First-principles data

formula; space group; case; functional; remark; formation enthalpy [eV per atom]
Hf-Au compound Hf₂Au₃; I4/mmm; -; r2SCAN; -; -0.5
hafnium platinum sulfide (Hf₄PtS₁₀); C2/m; -; PET-OMAD-S (machine-learned potential); doubtful: it includes the strain energy of another functional's geometry; -1.3
barium iridate; C2/c; -; r²SCAN+rVV10; -; -1.8
ordered Sb₂S₀.₅Te₂.₅; C2/m; sheet, 1-layer-thick film; r²SCAN+D3(BJ); -; -0.1